| Formula | Space group | Case | Functional | Remark | Result |
|---|---|---|---|---|---|
| SrMgSb | I4/mmm, tetragonal | using the CaMgSb cell parameters | DFT (PBEsol) | - | mean nearest-neighbour distance 3.066 Å; average distance from the Sr site to its 9 nearest neighbors 3.341 Å |
| Mg₂Ge₅ZnO₈ | P4mm, tetragonal | using the Mg₂Sn₅ZnO₈ cell parameters | rev-vdW-DF2 | - | mean nearest-neighbour distance 2.080 Å; average distance from the Ge site to its 4 nearest neighbors 2.165 Å |
| La₆PAs₅ | C2/m, monoclinic | applied [001]–[010] shear of +3% | DFT (r2SCAN) | - | mean nearest-neighbour distance 3.054 Å; shortest La–neighbor distance in the first coordination shell 3.032 Å; longest La bond length in the first coordination shell 3.137 Å |
| Hg₄ZnSeTe₄ | R3m, rhombohedral | +1% strain along [0001], no Poisson relaxation | DFT (r2SCAN) | - | mean nearest-neighbour distance 2.747 Å; shortest Hg–neighbor distance in the first coordination shell 2.680 Å; longest Hg bond length in the first coordination shell 2.856 Å |
| Zn₂SbTi₃O₈ | R3̄m, rhombohedral | using the Zn₂SbNi₃O₈ cell parameters | DFT (r2SCAN) | - | mean nearest-neighbour distance 1.947 Å; average distance from the Ti site to its 6 nearest neighbors 2.022 Å |
| Ru₂Nb₂C₃ | C2/m, monoclinic | under biaxial strain of +2% in the (010) plane, other dimensions fixed | DFT (r2SCAN) | - | mean nearest-neighbour distance 2.103 Å; shortest C–neighbor distance in the first coordination shell 2.047 Å; longest C bond length in the first coordination shell 2.288 Å |
| CsLaCdSe₃ | Cmcm, orthorhombic | using the CsLaCdTe₃ cell parameters | hybrid DFT (HSE06) | - | mean nearest-neighbour distance 2.970 Å |
| Fe₅Pb | P3̄m1, trigonal | ISPIN = 1 | DFT (PBEsol) | doubtful | mean nearest-neighbour distance 2.267 Å |